First-principles data

| compound | space group | theory | result |
|---|---|---|---|
| B4P2BiSb | P-4m2 | rev-vdW-DF2 | volume per atom 15.4 Å^3/atom |
| trigonal Hf1 Mo1 O6 W1 | P312 | DFT (r2SCAN) | DOS within ~0.2 eV of E_F 0.400 states/eV per atom; spin polarisation near the Fermi level -99.96 %; highest spin magnetic moment among all atomic sites 1.556 μB |
| trigonal Al2 Ga1 N2 P1 | P3m1 | DFT (PBEsol) | heat of formation -0.61 eV per atom |
| trigonal S6 Sn2 Ti1 | P-31m | HSE06+D3(BJ) | frequency of the lowest Γ-point optical mode (negative values denote imaginary frequencies) -46.80 cm^-1 |